Calculated properties

r2SCAN meta-GGA predicts that a stack of SiO2 on Si(110) (model 2) (interface-1) (remark: one small model of the interface; the same calculation in HSE06 missed its lab check) has a ΔEV = EV(Si) − EV(a-SiO₂) of 3.02 eV and a CB offset for electrons in silicon at the barrier of amorphous SiO₂, EC(a-SiO₂) − EC(Si) of 2.59 eV.